Computed values

HgCd4S5 (R3m, no. 160); GGA-PBEsol; volume: 25 Å³/atom
Zn2Be2TeS3 (Cm, no. 8); SevenNet-0 (machine-learned potential); volume: 19 Å³/atom
Ru2ZrSc (P4/mmm, no. 123); HSE; volume: 17 Å³/atom
MoBiN3 (Cmcm, no. 63); WC; volume: 14 Å³/atom